1. α-cesium chloride(1 1 0) surface (space group Pm-3m), 23.0 Å film: PBE surface energy 0.18 J/m^2
2. monoclinic CGeSi₂(0 1 0) surface (space group Cm), 5.2 Å film: PBE (remark: doubtful: it includes the strain energy of another functional's geometry) surface energy 0.85 J/m^2